{"compound": "BaSrHf2O6", "space_group": "Fm-3m", "system": "+1.6% biaxial strain in the (110) plane, other dimensions held", "method": "MACE-MPA-0 (machine-learned potential)", "strain energy [meV atom⁻¹]": 8.641, "mean in-plane normal stress in the tension-positive convention [GPa]": 5.713}
{"compound": "barium sulfide (BaS)", "space_group": "P6₃/mmc", "system": "uniaxial [11̄00] strain of +2.4%", "method": "DFT (PBE)", "strain energy [meV atom⁻¹]": 2.920, "stress along the uniaxial loading direction (positive for tension) [GPa]": 1.208}
{"compound": "HfNb7C2N6", "space_group": "Pmm2", "system": "-1.2% biaxial strain in the (100) plane", "method": "PET-OMat-S (machine-learned potential)", "strain energy [meV atom⁻¹]": 6.946, "mean in-plane normal stress in the tension-positive convention [GPa]": -8.476}
{"compound": "K4SrSe2F2", "space_group": "P4/mmm", "system": "-1.2% uniaxial strain along [001]", "method": "DFT-LDA", "strain energy [meV atom⁻¹]": 0.093, "stress along the uniaxial loading direction (positive for tension) [GPa]": -0.086}
{"compound": "312 MAX phase Ti₃C₂Ge", "system": "+1.6% (0001) biaxial strain", "method": "DFT (PBEsol)", "strain energy [meV atom⁻¹]": 6.696, "mean in-plane normal stress in the tension-positive convention [GPa]": 6.368}
{"compound": "In₃PAsSb", "space_group": "Cm", "system": "uniaxial [100] strain of +1.5%", "method": "r2SCAN meta-GGA", "strain energy [meV atom⁻¹]": 1.795, "stress along the uniaxial loading direction (positive for tension) [GPa]": 1.300}
{"compound": "ordered CdS₀.₇₅Se₀.₂₅", "space_group": "Amm2", "system": "uniaxial [010] strain of +3%", "method": "DFT (PBE)", "strain energy [meV atom⁻¹]": 3.184, "stress along the uniaxial loading direction (positive for tension) [GPa]": 1.356}
{"compound": "ordered Ge₀.₃₇₅Si₀.₆₂₅", "space_group": "Amm2", "system": "+1.5% (001) biaxial strain", "method": "GFN1-xTB (tight binding)", "strain energy [meV atom⁻¹]": 3.716, "mean in-plane normal stress in the tension-positive convention [GPa]": 1.704}
{"compound": "ordered W₀.₂₅Mo₀.₇₅Te₂", "space_group": "Imm2", "system": "+2% (010) biaxial strain", "method": "rev-vdW-DF2", "remark": "doubtful", "strain energy [meV atom⁻¹]": 8.959}
{"compound": "Cu5NiSn2", "space_group": "Pmm2", "system": "-1.2% uniaxial strain along [001]", "method": "DFT (PBEsol)", "remark": "doubtful", "strain energy [meV atom⁻¹]": 0.733}
{"compound": "ordered Hf₀.₅Ti₀.₅O₂", "space_group": "P2₁/c", "system": "uniaxial [100] strain of -2%", "method": "PET-MAD-S 1.6 (machine-learned potential)", "strain energy [meV atom⁻¹]": 2.723, "stress along the uniaxial loading direction (positive for tension) [GPa]": -3.768}
{"compound": "Rh-Cu compound RhCu", "space_group": "P6̄m2", "system": "+1% (0001) biaxial strain", "method": "CHGNet 0.3.0 (machine-learned potential)", "strain energy [meV atom⁻¹]": 2.251, "mean in-plane normal stress in the tension-positive convention [GPa]": 2.515}
{"compound": "Ba2TiSnO6", "space_group": "P4/mmm", "system": "-2.4% biaxial strain in the (100) plane", "method": "HSE06 hybrid DFT", "remark": "doubtful: it includes the strain energy of another functional's geometry", "strain energy [meV atom⁻¹]": 0.715}
{"compound": "hafnium molybdenum oxide (HfMoO₅)", "space_group": "Pm", "system": "uniaxial [100] strain of -1.5%", "method": "PET-MAD-S 1.6+D3(BJ) (machine-learned potential)", "strain energy [meV atom⁻¹]": 1.285, "stress along the uniaxial loading direction (positive for tension) [GPa]": -2.059}
{"compound": "ordered Hf₁.₅Zr₁.₅N₂", "space_group": "Cm", "system": "uniaxial [001] strain of -1%", "method": "PET-OMat-S (machine-learned potential)", "strain energy [meV atom⁻¹]": 1.270, "stress along the uniaxial loading direction (positive for tension) [GPa]": -2.870}
{"compound": "Nb₃ZrCN₃", "space_group": "Pm", "system": "+2.4% (001) biaxial strain", "method": "CHGNet 0.3.0 (machine-learned potential)", "strain energy [meV atom⁻¹]": 13.14, "mean in-plane normal stress in the tension-positive convention [GPa]": 7.519}